- LaY₃V₄O₁₆ (C222, orthorhombic): DFT (r2SCAN) conduction-band effective mass 1.30 m₀
- C₂O₅F₂ (P4₁2₁2, tetragonal): r2SCAN+rVV10 conduction-band effective mass 4.50 m₀
- Lu2Si2O7 (C2/m): DFT (r2SCAN) conduction-band effective mass 0.49 m₀
- K₂CdGeTe₄ (I4̄2m, tetragonal): r2SCAN+rVV10 conduction-band effective mass 0.33 m₀
- NaRa₂ReO₆ (Fm3̄m, cubic): DFT (r2SCAN) conduction-band effective mass 1.10 m₀
- C23H19N3S2 (C2): r2SCAN+rVV10 conduction-band effective mass 3.20 m₀
- CeBr3Cl (Imma): r2SCAN+rVV10 conduction-band effective mass 13.00 m₀
- SrZnNi2F8 (Cmmm): r2SCAN+U conduction-band effective mass 41.00 m₀
- Mn₂FeNbO₆ (R3, rhombohedral): r2SCAN+U conduction-band effective mass 32.00 m₀
- FrAuO2 (Cmcm): r2SCAN+rVV10 conduction-band effective mass 1.90 m₀
- PmHICl (R3m, rhombohedral): r2SCAN+rVV10 conduction-band effective mass 1.60 m₀
- Zn2GeO4 (R-3): DFT (r2SCAN) conduction-band effective mass 0.31 m₀
- LiAgPuS₃ (P2₁/m, monoclinic): DFT (r2SCAN) conduction-band effective mass 16.00 m₀
- Tl5ICl4 (C2/m): r2SCAN+rVV10 conduction-band effective mass 0.35 m₀
- alpha-Sr3(PO4)2 (R-3m): DFT (r2SCAN) conduction-band effective mass 0.48 m₀
- ordered Ba₀.₅Ca₀.₅TiO₃ (Amm2, orthorhombic): DFT (r2SCAN) conduction-band effective mass 0.85 m₀
- C₁₀H₁₆N₂O₉S₃ (P1̄, triclinic): r2SCAN+rVV10 conduction-band effective mass 17.00 m₀
- PrTbO2Br2 (P4mm): r2SCAN+rVV10 conduction-band effective mass 0.65 m₀
- Tl₂AlF₅ (Cmcm, orthorhombic): DFT (r2SCAN) conduction-band effective mass 0.75 m₀
- Li₃Lu(BO₃)₂ (P2₁/c, monoclinic): DFT (r2SCAN) conduction-band effective mass 0.62 m₀
- SrSnBr₄ (P2/m, monoclinic): r2SCAN+rVV10 conduction-band effective mass 0.79 m₀
- K3BiTa2O9 (P-3m1): DFT (r2SCAN) conduction-band effective mass 0.49 m₀
- CH₃O₃ (P2₁/c, monoclinic): r2SCAN+rVV10 conduction-band effective mass 4.60 m₀
- juangodoyite Na₂Cu(CO₃)₂: DFT (r2SCAN) conduction-band effective mass 15.00 m₀